DFT results

compound	theory	remark	electronic reaction energy [eV]	reaction free energy with each gas at 1 bar (200 °C) [eV]	reaction free energy with each gas at 1 bar (300 °C) [eV]	reaction free energy with each gas at 1 bar (400 °C) [eV]
reaction TiCl4(g) + 52/9 [Al(CH3)2Cl]2(g) + 13/2 H2(g) → Al3Ti(s) + 13/9 Al(CH3)3(g) + 52/9 Al(CH3)Cl2(g) + 4/3 AlCl3(g) + 13 CH4(g)	RPBE//rev-vdW-DF2	this method missed its lab check, putting depositions too far uphill	-3.41	-8.07	-9.16	-10.20